First-principles data

r2SCAN meta-GGA gives PdBe5 (space group F-43m) (wavelength: 633, thickness: 10) a smallest principal plasma frequency ħω_p of 3.27 eV, a second-highest principal plasma energy divided by the highest of 1, a R(633 nm) of 53 %, a −ε1/ε2 at 633 nm of 0.00, a CIE 1976 lightness (L*) of 77 and an a* of -1.
r2SCAN+rVV10 predicts that Cs2NaSbS4 (space group I-42m) has a magnetic moment per atom of 0.00 μB/atom.
a learned potential, quasi-harmonic to first order, on a structure that the potential relaxed and DFT didn't gives NaAgS (space group Cmcm) a MLIP-predicted CLTE at T = 300 K, averaged over the three axes of 31.2 ×10⁻⁶ K⁻¹, a Grüneisen γ (300 K, ML potential) of 1.35, a thermal pressure coefficient at 300 K from a machine-learning potential of 2.55 MPa/K, an αa(300 K) from a machine-learned interatomic potential of 32.6 ×10⁻⁶ K⁻¹, a linear thermal expansivity parallel to b at T = 300 K (machine-learned force field) of -1.7 ×10⁻⁶ K⁻¹ and an αc (300 K, MLIP) of 62.8 ×10⁻⁶ K⁻¹.
r2SCAN+D4 gives LiH2SI (space group Pmma) a magnetic moment per atom of 0.00 μB/atom.
anisotropic Eliashberg theory in PBEsol gives SrNiSn2 (space group Cmcm) an anisotropic Eliashberg Tc of 0.5 K.
HSE06 hybrid DFT gives PbBi2Te2Se2 (space group R-3m) a theoretical band gap of 0.60 eV.
r2SCAN meta-GGA gives SrSn2As2 (space group R-3m) (temperature: 600, doping: 20) an electron power factor ratio, most favorable axis to randomly oriented grains of 1.31.
HSE06 hybrid DFT gives Mn3As2 (space group Pn-3m) a theoretical direct gap Eg^dir of 1.81 eV.
r2SCAN meta-GGA predicts that CsAuSe (space group Cmcm) has a theoretical Kane energy EP of the lowest direct interband transition of 0.06 eV.
r2SCAN meta-GGA gives clinopyroxene MgGeO3 (space group C2/c) an enthalpy of formation of -2.35 eV per atom. Measurements on MgGeO3 (phase not stated) find a formation enthalpy of -1208.3 kJ/mol (298 K).
r2SCAN meta-GGA gives SrCO3 (space group Ama2) a theoretical band gap of 5.25 eV.
a fit to the RPA's screening (on r2SCAN's bands) predicts that InAlS3 (space group Cc) has an inverse range of the dielectric screening of 1.24 Å⁻¹.